Simulation summary

- YScSn in P4/nmm: r²SCAN Y 4d partial density of states at the Fermi level per eV per Y atom 0.95, Sc 3d partial density of states at the Fermi level per eV per Sc atom 0.77, Sn 5s partial density of states at the Fermi level per eV per Sn atom 0.003, Sn 5p partial density of states at the Fermi level per eV per Sn atom 0.13
- La6Ge2PTe3 in C2/m: r2SCAN+rVV10 resistivity–mean free path product along the worst axis 58.3 ×10⁻¹⁶ Ω m²
- CaLaCu2 in P63/mmc: r²SCAN interband contribution to ε2 at 0.5 eV 40, interband contribution to ε2 at 0.75 eV 23, interband contribution to ε2 at 1 eV 28, interband contribution to ε2 at 1.25 eV 26, interband contribution to ε2 at 1.5 eV 24, interband contribution to ε2 at 2 eV 11
- Ba3V2Se3S4 in P63: r2SCAN+rVV10 me* (DOS) 5.3 m0, effective density of states at the conduction band edge at room temperature 3e+20 per cm³, spacing of the two lowest conduction bands in the spin channel of the CBM 0.13 eV, energy of the opposite-spin conduction band minimum above the CBM 0.29 eV, hole eff. mass 1.8 m0, mh* (DOS) 3.8 m0
- Ba8NSe3S3 in R-3m: r2SCAN+rVV10 formation energy -2.02 eV per atom
- BaCuCrSe3 in P21/m: r2SCAN shifted to the HSE06 gap 589 nm refractive index along an indicatrix axis inclined at 23° to a 3.16, refractive index along the b axis at 589 nm 3.37, principal refractive index at 589 nm (axis inclined 41° to c) 3.59
- C4H8Cl2O2Sn in P21/c: r2SCAN+rVV10 occupation n_5s per Sn atom 1.1, occupied Sn 5s band center relative to the valence band maximum -5.96 eV, occupation n_5p per Sn atom 1.4, occupied Sn 5p band center relative to the valence band maximum -3.45 eV, occupation n_1s per H atom 0.8, occupied H 1s band center relative to the valence band maximum -5.60 eV
- Zn4MnSe5 in P3m1: r²SCAN me* (DOS) 0.17 m0, effective density of states at the conduction band edge at room temperature 1.7e+18 per cm³, spacing of the two lowest conduction bands in the spin channel of the CBM 0.20 eV, hole eff. mass 1.1 m0, mh* (DOS) 1.6 m0, effective density of states for holes at room temperature 5.2e+19 per cm³